{"compound": "Hf2SnS4Se2", "space_group": "Cm", "method": "r²SCAN+D3(BJ)", "average volume per atom [Å³/atom]": 23.8}
{"compound": "KLiTe", "space_group": "P4/nmm", "method": "HSE06 hybrid DFT", "polycrystalline shear modulus in the Voigt-Reuss-Hill approximation [GPa]": 12.68, "E_Hill [GPa]": 31.57, "second-order elastic constant C11 [GPa]": 41.69, "second-order elastic constant C12 [GPa]": 8.24, "second-order elastic constant C13 [GPa]": 13.81, "second-order elastic constant C33 [GPa]": 31.13}
{"compound": "Ba2MgAg3Sn4", "space_group": "P-4m2", "system": "neutral point defect N_i, 30-site supercell", "method": "SG4", "DOS near EF (about ±0.4 eV) [states/eV per atom]": 0.436}
{"compound": "CsRb2LaF6(010)", "space_group": "C2/m", "system": "7.0 Å slab", "method": "GGA-PBEsol", "ionisation energy [eV]": 6.50}
{"compound": "CoVO4", "space_group": "Cmcm", "system": "(100) surface, 8.1 Å film", "method": "HSE06 hybrid DFT", "ionisation energy [eV]": 6.93}
{"compound": "SrAu3Si2", "space_group": "C2/m", "system": "(100) surface, 14.6 Å film", "method": "r²SCAN+D3(BJ)-ATM+SOC", "electron work function [eV]": 3.76}
{"compound": "Ca2SnGeTe4", "space_group": "P2/m", "system": "neutral point defect V_Ca (site 2 of 2), 32-site supercell", "method": "r2SCAN meta-GGA", "calculated max. energy gap near EF [eV]": 1.291, "calculated energy gap between occupied and unoccupied states [eV]": 0.000}
{"compound": "LaIrZn", "system": "thin (11-20)-oriented layer, approximately 11 Å thick", "method": "GGA-PBEsol", "cell length a [Å]": 3.952, "b [Å]": 7.472, "mean distance to the closest neighbouring atom [Å]": 2.634, "height difference Δz between the highest and lowest atoms [Å]": 8.895}
{"compound": "α-PbO", "space_group": "P4/nmm", "system": "Ni substituting for Pb, 1 in 16", "method": "SCAN+rVV10", "remark": "doubtful: it includes the strain energy of another functional's geometry", "substitutional energy [eV]": 0.62}
{"compound": "CoNi3Cu2", "space_group": "P3m1", "method": "PET-OMat-S (machine-learned potential)", "average volume per atom [Å³/atom]": 11.1}
{"compound": "CaWO4", "space_group": "I4_1/a", "system": "point defect Sc_W, 1 of 8 replaced", "method": "HSE06 hybrid DFT", "cell length a [Å]": 5.287, "length of lattice vector c [Å]": 11.42, "average distance from the dopant site to its 4 nearest neighbors [Å]": 1.991, "per-atom volume change ΔV/V0 [%]": 1.065}
{"compound": "half-Heusler MgPdSb", "space_group": "F-43m", "system": "(110) surface, 6.6 Å film", "method": "GGA-PBEsol", "electron work function [eV]": 4.35}
{"compound": "K4Ta3NbO12", "space_group": "Im-3m", "system": "neutral point defect V_O (next to 1 Nb and 1 Ta), 40-atom supercell, referenced to the pure elements", "method": "r²SCAN+rVV10", "energy of formation [eV]": 6.34}
{"compound": "PdCuZnAl", "system": "thin (110)-oriented layer, around 11 angstroms thick, outermost aluminum swapped out for tin", "method": "BEEF-vdW", "electron work function [eV]": 4.62}
{"compound": "Hf5CN4", "space_group": "I4/mmm", "system": "(001) surface, 11.3 Å film", "method": "r2SCAN meta-GGA", "surface formation energy [J/m2]": 1.76}
{"compound": "Ni2ZrGe2", "space_group": "P4/nmm", "system": "point defect Ga_Ge (5-fold site), 1 of 16 replaced", "method": "rev-vdW-DF2", "remark": "doubtful: it includes the strain energy of another functional's geometry", "substitutional energy [eV]": 0.38}
{"compound": "Ga2Al5P4As3", "space_group": "R3m", "system": "point defect Se_P (site 3 of 4), 1 of 16 replaced", "method": "r2SCAN meta-GGA", "remark": "doubtful: the k-mesh, or the interpolation on it, may be too coarse", "average distance from the dopant site to its 4 nearest neighbors [Å]": 2.536}
{"compound": "TiTa5C3", "space_group": "R3", "system": "neutral point defect V_Ti, 36-atom supercell, referenced to the pure elements", "method": "r²SCAN+D3(BJ)", "energy of formation [eV]": 5.92}
{"compound": "NbWS3Se", "space_group": "Pm", "method": "rVV10", "DOS near EF (about ±0.4 eV) [states/eV per atom]": 0.481}
{"compound": "Ga2Al2N3As", "space_group": "P1", "system": "point defect Si_As (next to 1 Al and 3 Ga), 1 of 4 replaced", "method": "MACE-MPA-0 (machine-learned potential)", "substitutional energy [eV]": 1.01}
{"compound": "vacancy-ordered double perovskite Rb2PdBr6", "space_group": "Fm-3m", "system": "(110) surface, 10.9 Å film", "method": "r²SCAN+D3(BJ)-ATM", "ionisation energy [eV]": 6.63}
{"compound": "Sr2Au3ZnGa4", "space_group": "P-4m2", "system": "neutral point defect V_Sr, 40-atom supercell, referenced to the pure elements", "method": "TM", "remark": "doubtful: it includes the strain energy of another functional's geometry", "energy of formation [eV]": 3.87}
{"compound": "Ca4AuAg2", "space_group": "R-3m", "system": "point defect Cu_Ag, 1 of 8 replaced", "method": "HSE06 hybrid DFT", "DOS near EF (about ±0.4 eV) [states/eV per atom]": 0.584}
{"compound": "Ti2FeIr2PdZn2", "space_group": "P-4m2", "method": "r2SCAN meta-GGA", "DOS near EF (about ±0.4 eV) [states/eV per atom]": 0.262}
{"compound": "Au5CuSn6(10-10)", "space_group": "P-31m", "system": "19.3 Å slab", "method": "r2SCAN meta-GGA", "remark": "doubtful", "DOS near EF (about ±0.2 eV) [states/eV per atom]": 0.402}
{"compound": "AgCu6(110)", "space_group": "Immm", "system": "6.3 Å slab", "method": "DFT-LDA", "remark": "doubtful: it includes the strain energy of another functional's geometry", "surface formation energy [J/m2]": 1.60}
{"compound": "ZrTe5", "space_group": "Cmcm", "method": "BEEF-vdW", "remark": "doubtful: it includes the strain energy of another functional's geometry", "formation energy [eV per atom]": -0.47}
{"compound": "Ti5Pd", "space_group": "Cmmm", "system": "point defect W_Ti (site 2 of 3), 1 of 20 replaced", "method": "HSE06 hybrid DFT", "DOS near EF (about ±0.4 eV) [states/eV per atom]": 0.781}
{"compound": "ScInS2", "system": "thin (11-20)-oriented layer, ~7 Å thick, indexed on the ordered crystal's axes, outermost S replaced by O", "method": "GGA-PBEsol", "calculated bandgap [eV]": 1.34}
{"compound": "Ti8ZnSb2", "space_group": "C2/m", "method": "GGA-PBEsol", "lowest zone-center optical phonon frequency (negative if imaginary) [cm^-1]": 85.16}
{"compound": "LaWB4", "space_group": "Cmmm", "method": "r2SCAN meta-GGA", "average volume per atom [Å³/atom]": 11.6}
{"compound": "PuGe3", "space_group": "Pm-3m", "system": "point defect Si_Ge, 16.7% Si-doped", "method": "HISS", "remark": "not the ground state; doubtful: the cells may be in different spin or electronic states, so their differences needn't come from the stated change", "DOS near EF (about ±0.4 eV) [states/eV per atom]": 0.405, "spin polarisation near the Fermi level [%]": 2.77, "cell spin magnetic moment [μB]": 9.59, "max. atomic spin moment ms [μB]": 4.679}